First-principles data

With PET-OMat-S (machine-learned potential), we obtain for the (100) surface of Ni3Fe (I4/mmm) (5.3 Å film) a surface formation energy of 2.47 J/m2.
Calculations on hexagonal PdNi (11-20) (P-6m2, no. 187) (t_film = 8.1 Å) with MEAM (force field) yield a surface formation energy of 1.56 J/m2.
With GGA-PBEsol, we obtain for the (101) surface of KFe2As2 (I4/mmm) (3.6 Å film) a surface formation energy of 1.02 J/m2.
Calculations on monoclinic Ge2BiSbTe5 (010) (Cm, no. 8) (t_film = 12.1 Å) with r²SCAN yield a surface formation energy of 0.12 J/m2.
Calculations on rhombohedral MgZn3S3Se (11-20) (R3m, no. 160) (t_film = 9.9 Å) with GGA-PBE yield a surface formation energy of 0.38 J/m2.
With GGA-PBEsol, we obtain for c-BN (110) (t_film = 8.9 Å) a surface formation energy of 3.20 J/m2.
Calculations on the (11-20) surface of CdZnTe2 (P3m1) (4.4 Å film) with LDA (remark: doubtful: it includes the strain energy of another functional's geometry) yield a surface formation energy of 0.29 J/m2.
Calculations on cubic MgCuSn (110) (F-43m, no. 216) (t_film = 6.6 Å) with PET-MAD-S 1.6 (machine-learned potential) yield a surface formation energy of 1.08 J/m2.
With GGA-PBEsol, we obtain for the (110) surface of ZnO (F-43m) (9.7 Å film) a surface formation energy of 1.05 J/m2.
Calculations on orthorhombic HfZrGe2 (100) (Pmmn, no. 59) (t_film = 4.0 Å) with GGA-PBE yield a surface formation energy of 1.57 J/m2.
Calculations on orthorhombic TaMo (010) (Cmmm, no. 65) (t_film = 11.5 Å) with EAM (force field) yield a surface formation energy of 2.15 J/m2.
With revPBE, we obtain for the (010) surface of Rb2Pd3Se4 (Fddd) (11.3 Å film) (remark: doubtful: it includes the strain energy of another functional's geometry) a surface formation energy of 0.65 J/m2.
With LDA, we obtain for rhombohedral In2GaAl2P5 (11-20) (R3m, no. 160) (t_film = 8.0 Å) (remark: doubtful: it includes the strain energy of another functional's geometry) a surface formation energy of 0.87 J/m2.
With GGA-PBE, we obtain for trigonal InGaSb2 (11-20) (P3m1, no. 156) (t_film = 4.5 Å) a surface formation energy of 0.28 J/m2.
Calculations on monoclinic GeSiO4 (001) (P21/c, no. 14) (t_film = 4.7 Å) with SevenNet-l3i5 (machine-learned potential) yield a surface formation energy of 0.73 J/m2.
With PET-MAD-S 1.6 (machine-learned potential), we obtain for the (110) surface of cubic SrF2 (Fm-3m) (12.2 Å film) a surface formation energy of 0.66 J/m2. Measurements on SrF2 (fluorite, Fm-3m) find a surface energy of 0.26 J/m² (controlled cleavage).